Computed values

RPBE//rev-vdW-DF2 run on reaction Ru(dmbd)(CO)3* + O* → Ru(CH3C(CH)C(CH2)CH3)(CO)3* + OH* on Ru(10-15), dmbd: 2,3-dimethylbutadiene (remark: this method puts whole depositions too far uphill) finished: reaction energy with each species adsorbed separately = -1.04 eV
rev-vdW-DF2//r2SCAN+rVV10 run on bare Mo(110), reaction MoO2Br2 → MoO2Br* + Br* at a full inhibitor layer of acetic acid (bound by AcOH → C2H3O* + O* + ½ H2; 3.9 per nm²), 1.54 nm² cell (remark: not checked against measurements) finished: E(adsorbed products) − E(separated reactants) = -1.89 eV